Within transition-state theory on RPBE//r²SCAN+rVV10, the etch step F2(g) → F (on a further Si and a further Si) + F (on its neighbour Si), with the surface's Si-Si parted (the first reaction of F2 near the Ge-Si dimer bond of (*Si)2(*SiF)GeF; Ge in place of the reacting Si atom) on F-terminated Si(100)-(2×1), one F per dimer atom (1.18 nm² cell) (remark: r2SCAN+rVV10 missed its lab check on barriers; another bond may react more easily) is found to have a log10 of the rate of crossing the barrier in s⁻¹ (from the gas at 1 Torr, per free site, 25 °C) of -3.6, a log10 of the rate of crossing the barrier in s⁻¹ (from the gas at 1 Torr, per free site, 250 °C) of -0.8 and a log10 of the rate of crossing the barrier in s⁻¹ (from the gas at 1 Torr, per free site, 600 °C) of 0.8.
Within transition-state theory on HSE06-D3(BJ)//r²SCAN+rVV10, the etch step (*N)2TiF2 + H2O(g) → (*N)TiF2(OH) + *NH (H2O breaking the Ti-N back bond; once the site has reacted with 1 HF; Ti in place of the reacting Si atom; the site also has a dative bond to *NH2) on NH2/NH-terminated β-Si3N4(0001) (6.0 NH2/nm², 6.0 NH/nm²) (1.50 nm² cell) (remark: r2SCAN+rVV10 missed its lab check on barriers) is found to have a log10 of the rate of crossing the barrier in s⁻¹ (from the gas at 1 Torr, per free site, 25 °C) of -0.6, a log10 of the rate of crossing the barrier in s⁻¹ (from the gas at 1 Torr, per free site, 250 °C) of 0.3, a log10 of the rate of crossing the barrier in s⁻¹ (from the gas at 1 Torr, per free site, 600 °C) of 0.9, a log10 of the rate constant of crossing the barrier in s⁻¹ (from the adsorbed state, 25 °C) of 1.9, a log10 of the rate constant of crossing the barrier in s⁻¹ (from the adsorbed state, 250 °C) of 5.8 and a log10 of the rate constant of crossing the barrier in s⁻¹ (from the adsorbed state, 600 °C) of 7.9.
The reaction H2O(g) → OH* + H* (dissociative adsorption; OH goes to the Si atom and H to the Ge atom) at neighbouring atoms of two dimers in one row (bare Si and bare Ge) on bare silicon (001) wafer surface, 2×1 reconstructed (2.36 nm² cell) was studied in transition-state theory on r²SCAN+rVV10 (remark: this method missed its lab check on barriers; the path was followed in a higher electronic state), where its log10 of the rate of crossing the barrier in s⁻¹ (from the gas at 1 Torr, per free site, 600 °C) equals 4.8, its log10 of the rate of crossing the barrier in s⁻¹ (from the gas at 1 Torr, per free site, 800 °C) equals 4.4 and its log10 of the rate of crossing the barrier in s⁻¹ (from the gas at 1 Torr, per free site, 1000 °C) equals 4.1.
The etch step (*O)3Si(OCH3) + H2O(g) → (*O)3Si(OH) + CH3OH(g) (H2O replacing OCH3) on α-cristobalite SiO2 cut along the (101) plane and hydroxylated to 4.9 Q³ Si–OH groups per nm² (1.63 nm² cell) was studied in transition-state theory on HSE06-D3(BJ)//r²SCAN+rVV10 with a ωB97M-V cluster correction (remark: r2SCAN+rVV10 missed its lab check on barriers), where its log10 of the rate of crossing the barrier in s⁻¹ (from the gas at 1 Torr, per free site, 25 °C) equals -14.9, its log10 of the rate of crossing the barrier in s⁻¹ (from the gas at 1 Torr, per free site, 250 °C) equals -7.9, its log10 of the rate of crossing the barrier in s⁻¹ (from the gas at 1 Torr, per free site, 600 °C) equals -4.0, its log10 of the rate constant of crossing the barrier in s⁻¹ (from the adsorbed state, 25 °C) equals -14.4, its log10 of the rate constant of crossing the barrier in s⁻¹ (from the adsorbed state, 250 °C) equals -3.0 and its log10 of the rate constant of crossing the barrier in s⁻¹ (from the adsorbed state, 600 °C) equals 3.0.